1. LaZrSb [I4/mmm]: r²SCAN density 6.88 g/cm³, energy above competing phases 71 meV/atom, cohesive energy 5.01 eV/atom, states at Fermi level 0.78 per eV per atom
2. monoclinic MnPdAs [No. 11]: r²SCAN density 8.35 g/cm³, energy above competing phases 110 meV/atom, cohesive energy 3.75 eV/atom, states at Fermi level 0.49 per eV per atom
3. tetragonal Cs3Cd2F7 [No. 123]: r2SCAN+rVV10 density 5.41 g/cm³, energy above competing phases 0 meV/atom, cohesive energy 3.74 eV/atom
4. HgZn(SeCN)4 [I-4]: r²SCAN density 3.66 g/cm³, energy above competing phases 345 meV/atom, cohesive energy 4.22 eV/atom
5. SnBr2 [Pmn21]: r²SCAN density 4.31 g/cm³, cohesive energy 2.77 eV/atom [measured: SnBr2 (Pnma): density 4.923 g/cm³, cohesive energy 2.71 eV per atom (heats of formation)]
6. CsCdAlTe3 [P1]: r²SCAN density 4.74 g/cm³
7. orthorhombic MnCuAs [No. 62]: r2SCAN+rVV10 density 7.17 g/cm³, energy above competing phases 51 meV/atom, cohesive energy 3.81 eV/atom
8. Ca2Pd4InGe [Pmn21]: r²SCAN density 7.28 g/cm³, energy above competing phases 45 meV/atom, cohesive energy 4.07 eV/atom, states at Fermi level 0.44 per eV per atom
9. tetragonal Rb4K5Br9 [No. 139]: PBE density 1.84 g/cm³, energy above competing phases 57 meV/atom, cohesive energy 2.82 eV/atom
10. trigonal Mg3Sb2 [No. 164]: r²SCAN density 4.01 g/cm³, energy above competing phases 21 meV/atom, cohesive energy 2.54 eV/atom [measured: density 3.99 g/cm³]
11. hexagonal RhBe3 [No. 194]: r²SCAN density 5.78 g/cm³, cohesive energy 4.67 eV/atom, states at Fermi level 0.27 per eV per atom
12. Zn(OH)2 [Pmn21]: r²SCAN density 3.81 g/cm³, energy above competing phases 41 meV/atom, cohesive energy 3.61 eV/atom [measured: Zn(OH)2 (ε, P212121): density 3.053 g/cm³]